DFT results

DFT (PBE) gives AgCuAl2 (P-3m1) a cell volume per atom of 17.4 Å³/atom. DFT (PBEsol) gives Al3PAs2 (P3m1) (under 1 GPa pressure) (remark: without LO-TO splitting) an ω_max(Γ) of 432 1/cm. r2SCAN meta-GGA predicts that Sr3Hf3In2C2 (P-4m2) has a cell parameter a of 4.828 Å, a c-axis lattice parameter of 9.958 Å, a mass per unit volume of 7.527 g cm⁻³ and an avg. NN distance r_NN of 2.566 Å. PBE+U gives Rb3MgFe2F9 (P63/mmc) a net magnetization of 0.53 μ_B/atom. DFT (PBEsol) gives ordered BaZr0.5Ti0.5O3 (Pmm2) (starting from the Pm structure) a mass per unit volume of 6.151 g cm⁻³, an avg. NN distance r_NN of 2.138 Å, a cell parameter a of 4.094 Å, a lattice parameter b of 8.103 Å, a c-axis lattice parameter of 4.148 Å and a shortest Ti nearest-neighbor distance of 1.830 Å. MACE-MPA-0+D3(BJ) (machine-learned potential) predicts that Sr2BiTaO6 (I4/m) (remark: without LO-TO splitting) has an ω_max(Γ) of 747 1/cm. PET-MAD-S 1.6 (machine-learned potential) gives MgHgF3 (Pm-3m) a ΔE_f of -2.65 eV atom⁻¹. MACE-MPA-0+D3(BJ) (machine-learned potential) gives MgCdZnS3 (P3m1) a G_VRH of 18.76 GPa, a modulus of elasticity (Hill average) of 51.23 GPa, a C11 of 94.44 GPa, a C12 of 48.83 GPa, a C13 of 43.63 GPa and a C33 of 109.7 GPa. GFN1-xTB (tight binding) predicts that AlB5N5P (P3m1) has a DOS near E_F (about ±0.4 eV) of 0.279 states/eV per atom. rev-vdW-DF2 predicts that MoZrSe4 (P-6m2) (+1% biaxial strain parallel to (0001)) has a cell parameter a of 3.525 Å, a c-axis lattice parameter of 12.88 Å, a mass per unit volume of 6.030 g cm⁻³, an avg. NN distance r_NN of 2.634 Å, a shortest bond length from Se to its first coordination sphere of 2.592 Å and a maximum first-shell bond length around selenium of 2.676 Å. MACE-MPA-0 (machine-learned potential) gives hcp Au (P6_3/mmc) (under +5.4% shear between [1-100] and [0001]) a lowest q = 0 optical phonon frequency ν_opt (minus sign if imaginary) of 34.64 1/cm. DFT (PBEsol) gives PbGe3Si2N8 (C2) a direction-averaged hole mass m_h (harmonic mean) of 1.311 m_e.